Calculated properties

Crystal & Case & Method & Remark & Result \\
\hline
Cu (111), bare & reaction Al(iBu)3 → Al(iBu)2* + iBu* (Al(iBu)3 = triisobutylaluminium), 1.48 nm² supercell, gas pressure 10 Pa & transition-state theory on optB88-vdW//r2SCAN+rVV10 & r2SCAN+rVV10 missed its lab check on sticking probabilities; the product can fall back, so it assumes a further step that takes 1 s & lg(r_net / s⁻¹) per site, competing pathways excluded, T = 150 °C -0.8; lg(r_net / s⁻¹) per site, competing pathways excluded, T = 250 °C -0.6; lg(r_net / s⁻¹) per site, competing pathways excluded, T = 350 °C -1.8; lg(r_net / s⁻¹) per site, competing pathways excluded, T = 450 °C -3.5 \\
clean TiN(100) surface & reaction [C4H9S]* + SiH3(NSi2H6) → NSi2H6* + [C4H9S]SiH3 at a full inhibitor layer of butanethiol (bound by BuSH → C4H9S* + ½ H2; 5.6 per nm²), less one molecule per cell,, 1.78 nm² of surface per supercell & optB88-vdW//r2SCAN+rVV10 & not checked against measurements; its electronic state is in doubt; other bonds change too; the reference layer relaxed to a lower form & adsorbed-product state energy with respect to the isolated reactants 0.32 eV \\
OH-terminated a-MoO3 (4.1 OH/nm²) as a model for molybdenum native oxide & reaction O-H* + Ru(EtCp)(dmpd) → O-Ru(EtCp)* + Hdmpd (Ru(EtCp)(dmpd) = (2,4-dimethylpentadienyl)(ethylcyclopentadienyl)ruthenium), 1.46 nm² of surface per supercell & optB88-vdW//r2SCAN+rVV10 & r2SCAN+rVV10 missed its lab check on barriers; from a constrained structure, not a true saddle; one patch of a glass that a learned potential made & TS energy relative to separated reactants -0.87 eV \\
model Ru native oxide: disordered RuO2 overlayer on Ru(0001), 3.8 OH per nm² & reaction O-H* + RuCp2 → O-Ru(C5H5)* + CpH (RuCp2 = bis(cyclopentadienyl)ruthenium), 1.57 nm² of surface per supercell & r2SCAN+rVV10 & one patch of a glass that a learned potential made & H–C separation at the saddle point for the bond that forms 1.34 Å; Ru–O separation at the saddle point for the bond that forms 2.06 Å; dTS(O–H) of the bond cleaved in the reaction 1.26 Å; Ru-C interatomic distance at the TS geometry (min. of 5 bonds broken in the reaction) 2.18 Å; longest of the 5 scissile Ru–C bond lengths in the TS geometry 2.97 Å; lower bound on the magnitude of the imaginary vibrational frequency at the transition state 1231 cm-1 \\
non-crystalline HfO2 with 6.7 surface OH groups per square nanometer & tetrakis(ethylmethylamido)hafnium adsorbed on a full inhibitor layer of ethanol (bound by EtOH + OH* → C2H5O* + H2O; 5.9 per nm²), less one molecule per cell,, 1.19 nm² of surface per supercell & transition-state theory on HSE06-D3(BJ)//r2SCAN+rVV10 & not checked against measurements; crowded by its periodic images; one patch of a glass that a learned potential made; with estimated vibrations & Arrhenius Ea for molecular desorption at 250 °C 0.96 eV; 150 °C rate constant for desorption as the intact molecule, as log10(k/s⁻¹) 9.0; 250 °C rate constant for desorption as the intact molecule, as log10(k/s⁻¹) 11.2; 350 °C rate constant for desorption as the intact molecule, as log10(k/s⁻¹) 12.6 \\
amorphous WO3 with 4.1 OH/nm² (model of the native oxide on W) & reaction MoCl5 → MoCl4* + Cl* at a full inhibitor layer of ethanol (bound by EtOH + OH* → C2H5O* + H2O; 3.4 per nm²), less one molecule per cell,, 1.46 nm² supercell, gas pressure 10 Pa & transition-state theory on optB88-vdW//r2SCAN+rVV10 & not checked against measurements; a lower path may exist; one patch of a glass that a learned potential made; the product can fall back, so it assumes a further step that takes 1 s; the top may be a constrained point on the way into the layer; with estimated vibrations & lg(r_net / s⁻¹) per site, competing pathways excluded, T = 250 °C -3.3; lg(r_net / s⁻¹) per site, competing pathways excluded, T = 400 °C -5.6; lg(r_net / s⁻¹) per site, competing pathways excluded, T = 550 °C -7.0 \\
OH/H-terminated Si0.5Ge0.5(100) (Si-OH and Ge-H on every dimer, alternating from side to side along the row) & tricarbonyl(trimethylenemethane)ruthenium adsorbed, 1.22 nm² supercell, gas pressure 10 Pa & transition-state theory on ωB97M-V//r2SCAN+rVV10 & not checked against measurements; one random arrangement of the alloy & log₁₀ of the equilibrium fractional surface coverage of the undissociated molecule at 250 °C, reactions excluded -8.6 \\
methyl-functionalized amorphous SiO2 (model of SiOCH) with 2.8 Si-CH3/nm² and 1.4 OH/nm² & reaction O-H* + Ru(tmm)(CO)3 → O-Ru(CO)3(tmm·H)* (Ru(tmm)(CO)3 = tricarbonyl(trimethylenemethane)ruthenium) at a full inhibitor layer of (tert-butyl)(dimethylamino)dimethylsilane (bound by SiMe2(tBu)(NMe2) + H* → SiC6H15* + C2H7N; 0.7 per nm²), 1.45 nm² supercell, gas pressure 10 Pa & transition-state theory on optB88-vdW//r2SCAN+rVV10 & not checked against measurements; one patch of a glass that a learned potential made; the product can fall back, so it assumes a further step that takes 1 s; the slab may have a lower form; with estimated vibrations & lg(r_net / s⁻¹) per site, competing pathways excluded, T = 150 °C -15.7; lg(r_net / s⁻¹) per site, competing pathways excluded, T = 250 °C -15.4; lg(r_net / s⁻¹) per site, competing pathways excluded, T = 350 °C -15.1 \\
bare CoSi2(111) with the surface stacking sequence Si/Co/Si & HfCl4 adsorbed on a full inhibitor layer of aniline (bound by aniline → C6H6N* + H*; 3.6 per nm²), 1.10 nm² supercell, gas pressure 10 Pa & transition-state theory on optB88-vdW//r2SCAN+rVV10 & not checked against measurements; with estimated vibrations & log₁₀ of the equilibrium fractional surface coverage of the undissociated molecule at 250 °C, reactions excluded -6.9 \\
Si(100)-2×1 fully covered by H–Si–Si–NH2 dimers with the same orientation along the row & reaction [C4H9S]* + HfCl4 → Cl* + [C4H9S]HfCl3 at a full inhibitor layer of butanethiol (bound by BuSH + NH2* → C4H9S* + NH3; 3.4 per nm²), less one molecule per cell,, 1.18 nm² supercell, gas pressure 10 Pa & transition-state theory on optB88-vdW//r2SCAN+rVV10 & not checked against measurements; an unconfirmed saddle; the separated products may be too high; with estimated vibrations & lg(r_net / s⁻¹) per site, competing pathways excluded, T = 150 °C -6.6; lg(r_net / s⁻¹) per site, competing pathways excluded, T = 250 °C -1.6; lg(r_net / s⁻¹) per site, competing pathways excluded, T = 350 °C -0.1 \\
non-crystalline Al2O3 with 7.2 surface OH groups per square nanometer & bis(acetylacetonato)dioxomolybdenum adsorbed on a full inhibitor layer of (dimethylamino)trimethylsilane (bound by SiMe3(NMe2) + H* → SiC3H9* + C2H7N; 2.7 per nm²), less one molecule per cell,, 1.11 nm² of surface per supercell & ωB97M-V//r2SCAN+rVV10 & not checked against measurements; crowded by its periodic images; one patch of a glass that a learned potential made; the slab has a lower form & non-dissociative adsorption energy (negative if bound) -1.62 eV \\
bare Ta(110) & reaction MoCl5 → MoCl4* + Cl* at a full inhibitor layer of aniline (bound by aniline → C6H6N* + ½ H2; 2.4 per nm²), 1.23 nm² cell, gas at 10 Pa & transition-state theory on optB88-vdW//r2SCAN+rVV10 & not checked against measurements; the adsorbed precursor is ionized, so this holds only at about one per cell; with estimated vibrations & log10 of the forward turnover frequency in s⁻¹ at 400 °C, neglecting the reverse reaction 4.1 \\
W (110), bare & reaction [C6H6N]* + MoO2Cl2 → Cl* + [C6H6N]MoO2Cl* at a full inhibitor layer of aniline (bound by aniline → C6H6N* + ½ H2; 2.7 per nm²), 1.48 nm² supercell, gas pressure 10 Pa & transition-state theory on optB88-vdW//r2SCAN+rVV10 & not checked against measurements; no saddle was found; the product can fall back, so it assumes a further step that takes 1 s; the products lie above the transition state; with estimated vibrations & lg(r_net / s⁻¹) per site, competing pathways excluded, T = 250 °C -16.2; lg(r_net / s⁻¹) per site, competing pathways excluded, T = 400 °C -12.6; lg(r_net / s⁻¹) per site, competing pathways excluded, T = 550 °C -10.5 \\
Ru (10-10), bare & reaction MoO2Cl2 → MoO2Cl* + Cl* at a full inhibitor layer of aniline (bound by aniline → C6H6N* + ½ H2; 3.3 per nm²), less one molecule per cell,, 0.92 nm² of surface per supercell & optB88-vdW//r2SCAN+rVV10 & not checked against measurements; from a constrained structure, not a true saddle; its electronic state is in doubt; r2SCAN+rVV10's magnetism here may be an artefact & TS energy relative to separated reactants -1.64 eV; reaction barrier from the adsorbed state 0.54 eV \\
hydroxylated m-ZrO2(-111) slab carrying 4.5 bridging OH per nm² & reaction O-H* + Ru(EtCp)(dmpd) → O-Ru(dmpd)* + EtCpH (Ru(EtCp)(dmpd) = (2,4-dimethylpentadienyl)(ethylcyclopentadienyl)ruthenium), 1.33 nm² of surface per supercell & rev-vdW-DF2//r2SCAN+rVV10 & r2SCAN+rVV10 missed its lab check on barriers; crowded by its periodic images & reaction barrier from the adsorbed state 1.67 eV; TS energy relative to separated reactants 0.82 eV \\
4H-SiC(0001), with one H on each top Si atom & reaction Si-H* + Ru(PhEt)(Et-chd) → Si-Ru(Et-chd)(PhEt·H)* (Ru(PhEt)(Et-chd) = (1-ethyl-1,4-cyclohexadiene)(ethylbenzene)ruthenium), 0.98 nm² cell, gas at 10 Pa & transition-state theory on optB88-vdW//r2SCAN+rVV10 & r2SCAN+rVV10 missed its lab check on sticking probabilities; a higher saddle may lie on the way; a lower path may exist; crowded by its periodic images; on the hexagonally stacked one of this polytype's two terraces; with estimated vibrations & log k (base 10, k in s⁻¹) for the surface reaction from the adsorbed state at 250 °C -9.9 \\
Mo (110), bare & AlCl3 adsorbed on a full inhibitor layer of (dimethylamino)trimethylsilane (bound by SiMe3(NMe2) → SiC5H14N* + ½ H2; 2.0 per nm²), 1.54 nm² of surface per supercell & r2SCAN+rVV10 & the inhibitors move aside, over an unknown barrier & closest Cl···Mo contact, Cl of the molecule to Mo of the surface 2.59 Å; closest Al···Mo contact, Al of the molecule to Mo of the surface 2.68 Å; elevation of the precursor's Al above the highest non-hydrogen atom of the undisturbed layer -2.6 Å; total Bader charge of the adsorbed molecule -0.79 e \\
amorphous Si3N4 with 4.3 NH2 and 4.3 NH per nm² & reaction [C8H17O3P]H* + HfCl4 → [C8H17O3P]HfCl3* + HCl at a full inhibitor layer of octylphosphonic acid (bound by OctPO3H2 + NH2* → PC8H18O3* + NH3; 4.3 per nm²), 1.16 nm² cell & ωB97M-V//r2SCAN+rVV10 & not checked against measurements; a chelated product may be lower; its edge-sharing tetrahedra may be unusually reactive; one patch of a glass that a learned potential made; the slab has a lower form & overall reaction energy, separated reactants to separated products 0.16 eV \\
amorphous TiO2 with 4.1 OH per nm², carrying the product of O-H* + MoOCl4 → O-MoOCl3* + HCl & reaction MoOCl3* + H2 → MoHOCl2* + HCl, 1.46 nm² cell, gas at 10 Pa & transition-state theory on HSE06-D3(BJ)//r2SCAN+rVV10 & not checked against measurements; an unconfirmed saddle; one patch of a glass that a learned potential made; with estimated vibrations & Arrhenius activation energy Ea with the adsorbed state as initial state, T = 250 °C 0.67 eV; log k (base 10, k in s⁻¹) for the surface reaction from the adsorbed state at 250 °C 5.0; log10 kr (reverse reaction, kr in s⁻¹) at 250 °C 11.2; log10 of the reaction probability per impingement at T = 250 °C -8.0 \\
Co (0001), bare & bis(ethylcyclopentadienyl)ruthenium adsorbed on a full inhibitor layer of butylphosphonic acid (bound by BuPO3H2 → PC4H10O3* + ½ H2; 5.4 per nm²), 1.47 nm² supercell, gas pressure 10 Pa & transition-state theory on r2SCAN+rVV10 & not checked against measurements; with estimated vibrations & log₁₀ of the equilibrium fractional surface coverage of the undissociated molecule at 250 °C, reactions excluded -10.5 \\
hydroxylated (0001) surface of hexagonal La2O3 with 10.0 OH groups per nm² & reaction O-H* + HfCl4 → O-HfCl3* + HCl, 1.20 nm² supercell, gas pressure 10 Pa & transition-state theory on r2SCAN+rVV10 & this method missed its lab check on sticking probabilities; a higher saddle may lie on the way; other bonds change too; the saddle may be that of another motion; the slab has a lower form; the surface has many forms, and lower ones may exist & log10 kr (reverse reaction, kr in s⁻¹) at 250 °C 10.8 \\